DFT results

compound; theory; result
tetragonal ThCl4 (001)/cubic Si (100), fit 2; r2SCAN+rVV10; "minimum atom–atom distance between film and substrate 2.25 angstrom; potential step due to the interface dipole 0.326 eV"
tetragonal GeO2 (110)/cubic C (110); r2SCAN+rVV10; minimum atom–atom distance between film and substrate 1.38 angstrom
Fm-3m ZrN(100) on Pca21 ZrO2(100); r2SCAN+rVV10; "minimum atom–atom distance between film and substrate 2.09 angstrom; potential step due to the interface dipole -1.87 eV"
hexagonal GaN (11-20)/orthorhombic InPO4 (011); r2SCAN+rVV10; minimum atom–atom distance between film and substrate 1.94 angstrom